crystal & symmetry & case & method & remark & result \\
\hline
L12 Rh$_3$V & - & substitutional Fe on the vanadium site (Fe$_{V}$), Fe doping level: 12.5% & r²SCAN & - & average DOS within approximately ±0.4 eV of the Fermi level 0.706 states/eV per atom; spin polarization P close to the Fermi level 4.54 %; net spin magnetization integrated over the cell 4.797 μ_B; maximum local spin moment 3.509 μ_B \\
Bi$_2$RhZr$_6$ & P-62m & - & LDA & - & average DOS within approximately ±0.4 eV of the Fermi level 0.888 states/eV per atom \\
NiCoLa & P-6m2 & neutral interstitial H atom (H$_{i}$), 24-atom simulation cell & HSE & - & average DOS within approximately ±0.4 eV of the Fermi level 0.391 states/eV per atom \\
Ta9ReSi17 & C2 & - & vdW-DF2 & - & average DOS within approximately ±0.4 eV of the Fermi level 0.362 states/eV per atom \\
Hf5TiN6 & P-6m2 & Zr substituting for Hf (site 3 of 3), 1 in 20 & r²SCAN & - & average DOS within approximately ±0.4 eV of the Fermi level 0.245 states/eV per atom \\
Sc2TiGa9 & P4/mmm & neutral Ga vacancy (site 1 of 4), 24-atom cell & r²SCAN & - & average DOS within approximately ±0.4 eV of the Fermi level 0.345 states/eV per atom \\
Sc5Au4In & P4/mmm & neutral Sc-on-Au antisite (site 1 of 2), 40-atom cell & GGA-PBEsol & - & average DOS within approximately ±0.4 eV of the Fermi level 0.940 states/eV per atom \\
GaZn$_3$Pt$_4$Sr$_2$ & P-4m2 & neutral Pt vacancy (V$_{Pt}$) (site 1 of 3), 30-atom simulation cell & GGA-PBEsol & - & average DOS within approximately ±0.4 eV of the Fermi level 0.365 states/eV per atom \\
Co$_2$YLa & Amm2 & - & r²SCAN & - & average DOS within approximately ±0.4 eV of the Fermi level 1.122 states/eV per atom \\
Ga$_2$Ni$_4$YLa & P-6m2 & neutral Ga self-interstitial (Ga$_{i}$), 32-atom simulation cell & TM & - & average DOS within approximately ±0.4 eV of the Fermi level 0.689 states/eV per atom \\
Pt$_6$Al$_6$NbTi$_3$ & Pmm2 & - & r²SCAN & - & average DOS within approximately ±0.4 eV of the Fermi level 0.590 states/eV per atom; Voigt–Reuss–Hill shear modulus 77.00 GPa; Hill-averaged Young's modulus 201.0 GPa; alloy formation enthalpy from the Pmmn parent compounds Nb$_2$Al$_3$Pt$_3$ and Ti$_2$Al$_3$Pt$_3$ -13.36 meV atom⁻¹; ν (Hill average) 0.305; isotropic aggregate V$_P$ 5.088 km/s \\
ZrHf$_3$C$_2$N$_2$ & P4mm & - & SCAN & doubtful & average DOS within approximately ±0.4 eV of the Fermi level 0.178 states/eV per atom \\